According to a mean-field microkinetic model on rev-vdW-DF2 (worse than guessing on published processes), thermal ALD of Cu on Cu(111) from [CuCl]3, then B2H6 (doses: 10 Pa for 2 s then 100 Pa for 10 s, with 5 s purges) (remark: this model missed its lab check; growth may be false or begin too cold, as the functionals may put it too far downhill; self-limited growth) has a net Cu growth per cycle (100 °C) of 7.4 atoms/nm².